Computed values

Within r2SCAN-D4//ωB97X-D3(BJ), the gas-phase ion-pair formation e⁻ + Sn(OH)(OiPr) → Sn(OiPr)⁺ + OH⁻ + e⁻ (remark: not checked against measurements) is found to have a thermochemical threshold at 0 K of 8.76 eV.

V_O near the a-Al2O3/a-InGaZn4O7 interface (at a depth of 4.1 Å in amorphous Al2O3 from interface 1, 3-fold coordinated by Al, EF = E_VBM of a-InGaZn4O7, relative to molecular O2) was studied in r2SCAN meta-GGA (remark: one site in one model; not converged with the cell's size; not checked against measurements), where its E^f (q = 0) equals 6.00 eV.

The Si(Hf) defect in monoclinic hafnia (space group P21/c) (ground-state structure at each charge state q) was studied in DD-r2SCAN (remark: not checked against measurements), where its trap level Et − Ev (0/-) equals 5.19 eV, its pressure coefficient of the (0/-1) charge transition level with respect to the valence band edge equals 31 meV/GPa and its shift per unit pressure of the (0/-1) trap depth measured from the conduction band edge, EC − ET equals -23 meV/GPa.

Within B3LYP-D4/C-PCM, the third transition state in the aqueous cleavage of the Ge-Si bond of Ge(OH)2F-SiH3 (a cluster model of SiGe) by water (3 further explicit waters, in pure water, associative path; at this point: 2 H transfers) is found to have a d(Ge–Si) for the bond to the leaving group of 4.087 Å and an absolute value of the imaginary frequency of 100 cm^-1.

Within HISS, V(O)–V(O) in cubic indium(III) oxide (overall spin moment 1 μB when the defect charge is +3, 0 μB when it is +2, metastable arrangement when it is +3) (remark: one charge is never the lowest (negative U); the pair isn't bound at some charges; such barriers missed their lab check, and real ones can be far lower) is found to have a Marcus barrier for electron capture in charge state +3 of 0.26 eV.

Within PBEsol + Boltzmann transport with a constant mean free path, Re3As7 (space group Im-3m) (r²SCAN geometry) (remark: the same calculation in r2SCAN missed its lab check; the mean Hall coefficient's sign depends on the scattering that is assumed) is found to have a low-field ordinary Hall constant at 295 K (positive if hole-like) of -1.18 ×10⁻¹⁰ m³/C.

The reaction Si-N + HBr → Si-Br + H-N of one molecule with one Si-N bond in amorphous Si2N2O network (single site selected for low ETS, d(Si–N) = 1.73 Å, attacked Si bonded to 1 O + 3 N, leaving N to 3 Si, ∠Si–N–Si = 93° and 156° from this bond) was studied in rev-vdW-DF2 on r2SCAN+rVV10 geometries (remark: the same calculation in r2SCAN+rVV10 missed its lab check on reaction energies; a learned potential made the glass; the attacked bond doesn't fully break), where its reaction energy relative to the gas-phase molecule and the pristine glass (negative = exothermic) equals 0.35 eV.

Within HSE06 on r2SCAN geometries, a Ga atom (bonded to 4 O at 1.82 to 1.88 Å) (the higher in coupling of 2 such) in amorphous InGaZnO4 of low density (5.24 g/cm³) (defect-free, quenched sample 5) (remark: such values missed their lab check; a learned potential made the glass) is found to have a ⁷¹Ga quadrupole coupling constant (C_Q) of 14.0 MHz.

Within HSE06-D3//r2SCAN+rVV10, GaMe3 adsorbed on amorphous SiO2 with 2.1 OSiMe3 and 2.1 OH per nm² (molecular adsorption, coverage 0.69 nm⁻²) (remark: not checked against measurements; distant slab atoms move, so it may depend on the cell's size; one small patch, and a learned potential made the glass; the surface is metastable, as it has a lower form) is found to have an adsorption energy (negative if bound) of -0.81 eV.

Within rev-vdW-DF2//r2SCAN+rVV10, the removal of one surface atom as Ni(g) on (010) face of orthorhombic NiSi (Pnma, b shortest), initially bare, with chlorine adsorbed at an areal density of 7.1 atoms nm⁻² (surface unit cell of 1.13 nm²) (remark: not checked against measurements; a rebuilt layer, which a real surface needn't reach; an upper bound; the starting surface has a lower form) is found to have a removal energy of the most easily removed site found, with surface species providing any ligands of 5.60 eV.

Within r2SCAN+rVV10, the band of the rock of SH2 bonded to Zn (mixed with the wag of SH2 bonded to Zn; the higher in wavenumber of 2 such; one mode per cell) on (110) face of zinc-blende ZnS covered with one H2S per outermost zinc atom, with one in three molecules dissociated into SH and H (1.2 nm² supercell) is found to have a weight of the assigned motion in the band of 61 %.

Within ωB97M-V//ωB97X-D3(BJ), the gas-phase dissociative electron attachment e⁻ + ZnMe(SiCl3) → Zn(SiCl3)⁻ + CH3 (remark: not checked against measurements) is found to have a thermochemical threshold at 0 K of 0.61 eV.

the Zr + Hg system (two neutral atoms in free space) (b = 0 trajectory on the lowest electronic state found, as a function of relative translational energy) was studied in scalar-relativistic ωB97M-V (remark: not checked against measurements), where its classical turning point at 1 eV equals 2.378 Å, its classical turning point at 3 eV equals 2.136 Å, its classical turning point at 10 eV equals 1.830 Å, its classical turning point at 30 eV equals 1.535 Å, its classical turning point at 100 eV equals 1.228 Å and its classical turning point at 300 eV equals 0.976 Å.

The P(O) defect in beta-gallium(III) oxide (charge 0, spin 1/2, on the O site with 3 Ga at a mean 1.91 Å, about Cs symmetry, nucleus: Ga with 4 O at 1.84 to 1.87 Å, 3.06 Å from the atom with the most spin, mean of 2 alike) was studied in r2SCAN on HSE06 geometries (remark: this charge is never the stable one; the isotropic part lacks core polarization; in a test radical the isotropic part was over 25% off the all-electron value), where its isotropic hyperfine parameter a(⁶⁹Ga) equals -29.9 MHz and its ⁶⁹Ga anisotropic hyperfine parameter b (A∥ = a + 2b) equals 1.10 MHz.

An O atom (bonded to 2 In and 1 Ga; 3.82 Å from the defect) at interstitial H (charge -1; as a hydroxyl; nearest metals Ga at 2.7 Å, In at 2.7 Å, In at 2.8 Å, In at 2.9 Å and In at 3.1 Å) in amorphous In-Ga-Zn oxide (In:Ga:Zn = 2:2:1) was studied in r2SCAN meta-GGA (remark: not checked against measurements; a learned potential made the glass; metals trap two of the electrons, and in HSE06 such forms are almost never as stable as charge +1; without the cell's charged background, about 0.2 eV higher per unit of positive charge; with the core hole its sign may differ), where its initial-state O 1s core-level binding energy shift relative to the O average in the defect-free film equals -0.43 eV and its O 1s BE shift (initial state only, same atom, defective minus pristine) equals 0.36 eV.

Within PBE0-D3(BJ)//ωB97X-D3(BJ), the reaction FeO2(g) + e⁻ → FeO⁻(g) + O(g) (remark: not checked against measurements; a ground state's spin is unsure) is found to have a thermochemical threshold at 0 K of 2.37 eV.

SiCl(ads) on Si-precovered Rh(111) with an Si areal density of 15.9 × 10^14 cm⁻² (1.01 nm² surface supercell) was studied in RPBE//rev-vdW-DF2 (remark: the same calculation in rev-vdW-DF2 missed its lab check on clean surfaces), where its formation energy relative to SiH4(g), HCl(g) and H2(g) equals -0.83 eV and its ΔE_ads relative to the clean surface (positive = weaker adsorption) equals 1.47 eV.

Within PBE0-D3(BJ)//ωB97X-D3(BJ), the gas-phase dissociative ionization e⁻ + GaMe(NHMe) → Ga(NHMe)⁺ + CH3 + 2 e⁻ (remark: not checked against measurements) is found to have a thermochemical threshold at 0 K of 8.91 eV.

Within DD-RSH-CAM, the C(i) defect in magnesia (space group Fm-3m) (remark: this charge state isn't settled) is found to have a shortest C–O separation, defect charge +4 of 1.38 Å, a shortest C–O separation, defect charge +1 of 1.18 Å, a shortest C–O separation, defect charge 0 of 1.27 Å, a shortest C–O separation, defect charge -1 of 1.37 Å and a shortest C–O separation, defect charge -2 of 1.50 Å.

The reaction SiH3(NSi2H6) → SiH2(NSi2H6)* + H* at a full inhibitor layer of (dimethylamino)trimethylsilane (bound by SiMe3(NMe2) → SiC5H14N* + ½ H2; 2.0 per nm²) on bare (110) face of tungsten (surface cell area 1.48 nm², p = 10 Pa) was studied in transition-state theory on r2SCAN+rVV10 (remark: not checked against measurements; the inhibitors move aside, over an unknown barrier; with estimated vibrations), where its log10(k_rev/s⁻¹) at 250 °C equals 10.0 and its lg of the reactive collision probability at the surface at 250 °C equals 0.0.

The ligand transfer F* + BCl3 → Cl* + BFCl2, which hands Cl to a top Zr atom (originally bonded to 5 F and 3 O; already with 2 Cl in place of as many F) on fluorinated monoclinic ZrO2(-111), with 18.0 F per nm² (1.33 nm² cell) was studied in RPBE//r2SCAN+rVV10 (remark: not checked against measurements; a surface atom is also pulled from its site; the starting surface has a lower form; the surface is metastable, as it has a lower form), where its reaction energy from the separated reactants to the separated products equals -1.24 eV, its reaction energy with products still adsorbed, relative to the separated reactants equals -0.37 eV and its product desorption energy equals -0.87 eV.

Al-vacancy-assisted migration of Al-site In in wurtzite aluminum nitride (space group P63mc) (path: the lowest for long-range travel within one plane, charge -3) was studied in r2SCAN meta-GGA (remark: a rival form or path lies close; not checked against measurements), where its lowest principal component of the activation elastic dipole tensor, transition state minus the orientation average of the ground state (positive if the crystal expands) equals -14.2 eV, its second-largest eigenvalue of the migration dipole tensor P_sad − ⟨Pgs⟩, ground state averaged over its orientations, positive sign for dilation equals 0.8 eV and its max. principal value of the migration dipole tensor, transition state minus orientational average of the ground state (> 0 for expansion) equals 6.3 eV.

the gas-phase ion-pair formation e⁻ + AlH(SMe) → Al(SMe)⁺ + H⁻ + e⁻ was studied in r2SCAN-D4//ωB97X-D3(BJ) (remark: not checked against measurements), where its thermochemical threshold at 0 K equals 9.37 eV.

Within ωB97M-V/SMD//B3LYP-D4, water-induced Sc–O bond scission in aqueous Sc(OH)F(H2O)-OSc(OH)2(H2O) (a molecular model of Sc2O3) (hydrolytic cleavage in neat water with 3 additional explicit waters) (remark: this method missed its lab check; includes the metal's uptake of water; the metal may hold too few waters; forms with a further bridge, which can be much lower, were left out) is found to have a reactant complex (RC) electronic energy relative to infinitely separated reactants of -128.8 kJ/mol, a transition-state electronic energy for Sc–O bond cleavage relative to separated reactants of -77.2 kJ/mol and a ΔE_elec of the product complex vs. separated reactants of -108.2 kJ/mol.